First-principles data

At the PBEsol level, a (100)-oriented surface of NiPdTe (Pnma) (spin-unpolarized) shows a surface energy of 0.95 J/m2.
At the r2SCAN+rVV10 level, a (102)-oriented surface of silver sulfide (Cmcm) shows a surface energy of 0.51 J/m2.
At the r2SCAN level, a (111)-oriented surface of Th2NiRu (Fm-3m) (spin-unpolarized) (remark: perhaps lowered by a distortion) shows a surface energy of 0.94 J/m2.
According to r2SCAN, a (331)-oriented surface of Na2Sr6Ni (Fm-3m) (spin-unpolarized) (remark: perhaps lowered by a distortion) has a surface energy of 0.33 J/m2.
At the r2SCAN level, a (110)-oriented surface of CuZn2GaSe4 (I-4) (remark: may be polar) shows a surface energy of 0.51 J/m2.
According to r2SCAN, a (10-12)-oriented surface of Y5Sb3 (P63/mcm) has a surface energy of 0.92 J/m2.
At the r2SCAN level, a (112)-oriented surface of Cr5B3 (I4/mcm) (spin-unpolarized) shows a surface energy of 3.55 J/m2.
According to r2SCAN, a (11-1)-oriented surface of TlNbO4 (P2/c) has a surface energy of 0.81 J/m2.
At the r2SCAN+rVV10 level, a (001)-oriented surface of AgIn4GaSe8 (P-42m) shows a surface energy of 0.30 J/m2.
At the r2SCAN level, a (001)-oriented surface of Ti4AlGe7 (I-4m2) shows a surface energy of 1.24 J/m2.
At the r2SCAN+rVV10 level, the (011) surface of BaZn2O3 (Immm) shows a surface energy of 1.02 J/m2.
According to r2SCAN+rVV10, the (20-1) surface of Bi4Sb3Te (Pm) has a surface energy of 0.40 J/m2.
According to r2SCAN, a (103)-oriented surface of Mn3Co4Al (I4/mmm) has a surface energy of 2.63 J/m2.
According to r2SCAN, a (114)-oriented surface of Nd3Cu4Ge4 (Immm) has a surface energy of 1.22 J/m2.
At the r2SCAN level, a (302)-oriented surface of SrMgO2 (Pnma) shows a surface energy of 1.16 J/m2.
At the r2SCAN level, a (120)-oriented surface of Fe5CoGa2 (Pbam) shows a surface energy of 2.23 J/m2.
At the r2SCAN+rVV10 level, the (010) surface of In4As3P (Pmm2) shows a surface energy of 0.71 J/m2.
At the r2SCAN level, a (111)-oriented surface of Zr2IrZn (P21/m) (remark: perhaps lowered by a distortion) shows a surface energy of 1.71 J/m2.
According to r2SCAN+rVV10, a (011)-oriented surface of BaYCuTe3 (Cmcm) has a surface energy of 0.51 J/m2.
At the r2SCAN level, the (10-10) surface of YbAgGe (P-62m) shows a surface energy of 1.22 J/m2.
At the r2SCAN level, the (111) surface of Cu3In2GaSe6 (C2) shows a surface energy of 0.44 J/m2.
At the r2SCAN level, a (111)-oriented surface of PdAu (Pmma) shows a surface energy of 1.35 J/m2.
According to r2SCAN+rVV10, a (10-12)-oriented surface of Ta2Cr3Si (P63/mmc) (spin-unpolarized) has a surface energy of 3.84 J/m2.
At the r2SCAN level, a (100)-oriented surface of LaIrGe3 (I4mm) shows a surface energy of 1.05 J/m2.